At the r²SCAN+rVV10 level, Bi2SbGaTe6 (Pm, No. 6) shows an average interlayer distance d of 10.36 Å. According to r²SCAN+D3(BJ), W2S3Te (Cm, No. 8) has an average interlayer distance d of 6.557 Å. According to r²SCAN+D3(BJ), NbW2Mo2S10 (Cm, No. 8) has an average interlayer distance d of 6.051 Å. According to rev-vdW-DF2, CaPS3 (C2/m) has an average interlayer distance d of 6.540 Å. According to r²SCAN+D3(BJ), SnSb3Te6 (Cm, No. 8) has an average interlayer distance d of 10.30 Å. According to r²SCAN+D3(BJ), In5Ga3Te4Se4 (Cm, No. 8) has an average interlayer distance d of 5.064 Å. At the r²SCAN+D3(BJ) level, CuClI (C2/m, No. 12) shows an average interlayer distance d of 6.252 Å. According to r²SCAN+rVV10, GeBiGaTe4 (C2/m, No. 12) has an average interlayer distance d of 13.72 Å. According to r²SCAN+D3(BJ), W3MoS8 (Pm, No. 6) has an average interlayer distance d of 6.172 Å. According to r²SCAN+rVV10, Sn2PtSe6 (C2/m, No. 12) has an average interlayer distance d of 5.982 Å. At the r²SCAN+D3(BJ) level, HfSeTe (C2/m, No. 12) shows an average interlayer distance d of 6.563 Å. At the r²SCAN+D3(BJ) level, HfTaSSe3 (Pm) shows an average interlayer distance d of 6.162 Å. At the rVV10 level, monoclinic VTe2 shows an average interlayer distance d of 6.614 Å. According to r²SCAN+D3(BJ), NiTa2S6 (C2/m) has an average interlayer distance d of 5.861 Å. According to r²SCAN+D3(BJ), HfZrSSe3 (Cm) has an average interlayer distance d of 6.127 Å. According to r²SCAN+D3(BJ), USbAsO6 (Cm, No. 8) has an average interlayer distance d of 4.876 Å. According to r²SCAN+D3(BJ), Ta2Te2Se (C2/m, No. 12) has an average interlayer distance d of 6.956 Å. At the r²SCAN+D3(BJ) level, MoReS3Se (Cm, No. 8) shows an average interlayer distance d of 6.266 Å. At the r²SCAN+D3(BJ) level, VPtSe4 (C2/m) shows an average interlayer distance d of 5.901 Å. At the HSE06+D3 level, Sn2SSe3 (Cm, No. 8) shows an average interlayer distance d of 6.309 Å. At the r²SCAN+D3(BJ) level, Hf3VS2Se6 (Cm) shows an average interlayer distance d of 6.063 Å. At the HSE06+D3 level, As2O3 (P21, No. 4) shows an average interlayer distance d of 4.528 Å. At the r²SCAN+D3(BJ) level, TiSnSe2Te2 (P2/m, No. 10) shows an average interlayer distance d of 6.404 Å. According to r²SCAN+D3(BJ), TaMoS3Se (Cm, No. 8) has an average interlayer distance d of 6.127 Å.